First-principles data

| formula | space group | case | theory | remark | result | expt. |
|---|---|---|---|---|---|---|
| Cd3Pb2STe4 | R3m, no. 160 | - | DFT-r2SCAN | - | cell volume per atom 38 Å^3/atom | - |
| NaKTe | F-43m | - | SevenNet-0 (machine-learned potential) | without LO-TO splitting | maximum zone-center phonon frequency (no LO-TO splitting) 111 cm-1 | - |
| Cs5K3S2Se2 | Cm | - | DFT-PBEsol | doubtful | direction-averaged hole mass mh (harmonic mean) 2.368 m₀ | - |
| quaternary Heusler GaCoFeCr | - | - | DFT-r2SCAN | doubtful: the cells may be in different spin or electronic states, so their differences needn't come from the stated change | lowest zone-center optical phonon frequency (negative if imaginary) 204.9 cm-1 | - |
| AlInSc2N4 | Cmmm, no. 65 | - | SevenNet-0 (machine-learned potential) | - | G_Hill 118.9 GPa; polycrystalline Young's modulus (Hill) 299.6 GPa; Hill-averaged Poisson ratio 0.260; speed of sound (longitudinal, polycrystalline) 8.257 km s⁻¹; transverse sound velocity vt of the polycrystalline aggregate 4.702 km s⁻¹; Debye temperature ΘD from the average sound velocity 697.4 K | - |
| SnPb2STe2 | P3m1, no. 156 | - | DFT-PBEsol | - | calculated bandgap 0.2 eV | - |
| Ca2GeTe2F2 | P-4m2, no. 115 | - | DFT-PBEsol | - | static εr 18 | - |
| half-Heusler PtTiGe | - | - | DFT-HSE06 | - | calculated bandgap 1.6 eV | - |
| Sc2Hg2Cu2TeS5 | P1, no. 1 | - | HISS+SOC | - | calculated smallest valence-to-conduction band gap at the same k-point 1.972 eV | - |
| HgZn4Te5 | R3m | at 1 GPa | PET-OMat-S (machine-learned potential) | without LO-TO splitting | maximum zone-center phonon frequency (no LO-TO splitting) 190 cm-1 | - |
| Zr2SSeTe2 | P3m1, no. 156 | -3% biaxial strain in the (0001) plane, other dimensions held | rVV10 | - | lowest zone-center optical phonon frequency (negative if imaginary) 27.86 cm-1 | - |
| ZnPd2Ta | P4/mmm, no. 123 | - | DFT-HSE06 | - | ΔEf -0.6 eV atom⁻¹ | - |
| Al4CuPtTi2 | Amm2, no. 38 | - | DFT-r2SCAN | - | cell volume per atom 15 Å^3/atom | - |
| Au3Ni2Ti3 | P-62m, no. 189 | - | EAM (force field) | doubtful: it relaxed to a cell whose proportions differ from the given one's by over 8% | G_Hill 34.41 GPa; polycrystalline Young's modulus (Hill) 94.46 GPa; c11 166.6 GPa; c12 106.6 GPa; c13 104.3 GPa; c33 151.1 GPa | - |
| AgCaSeI | R-3m, no. 166 | - | rVV10 | - | B0 28 GPa | - |
| Cu2BaSi | Pmmn, no. 59 | on the lattice of BaNi2Si | DFT-r2SCAN | - | EPC constant λ 0.350; conduction-electron mean free path at 300 K 10.04 nm | - |
| NaLi3Sr2S4 | Cm | - | DFT-PBEsol | - | B0 44 GPa | - |
| Heusler GaNi2Zr | Fm-3m, no. 225 | - | DFT-r2SCAN | - | calculated bandgap 0.0 eV | band gap 0 eV (L2_1 Heusler, a metal, no gap) |
| AlAgS2 | Pna2_1, no. 33 | - | mTASK | - | calculated smallest valence-to-conduction band gap at the same k-point 4.101 eV | AlAgS2 (chalcopyrite, I-42d): band gap 3.13 eV |
| Zn2BeSTeSe | C2, no. 5 | - | DFT-PBEsol | - | ΔEf -0.6 eV atom⁻¹ | - |
| CsMgCuSe2 | Cmme | - | DFT-PBEsol | without LO-TO splitting | maximum zone-center phonon frequency (no LO-TO splitting) 335 cm-1 | - |
| CuAu2Ta | P4/mmm, no. 123 | - | DFT-PBEsol | - | Debye temperature ΘD from the average sound velocity 242.4 K | - |
| SnRaCl3F3 | P1, no. 1 | - | r2SCAN+SOC | doubtful | direction-averaged hole mass mh (harmonic mean) 5.777 m₀ | - |
| PtHf3Se8 | P-3m1, no. 164 | -1.6% biaxial strain in the (0001) plane | HSE06+D3(BJ) | - | lowest zone-center optical phonon frequency (negative if imaginary) 20.48 cm-1 | - |